K₂LiCuTe₂ [P4̄m2] | r2SCAN+rVV10 | atomic volume: 28 Å^3/atom
SrNi₅GaP₂ [Cmcm] | r2SCAN | magnetic moment per atom: 0.0 Bohr magnetons per atom